Computed values

r²SCAN+rVV10 gives RuAsSe (P21/c, #14) a magnetization M of 0.00 μB per atom.

r²SCAN+rVV10 predicts that BaSi5 (Imma) has a magnetization M of 0.00 μB per atom.

r2SCAN gives MgSrGe (Pnma, #62) a magnetization M of 0.00 μB per atom.

r2SCAN predicts that HgLi2SiTe4 (I-4, #82) has a magnetization M of 0.00 μB per atom.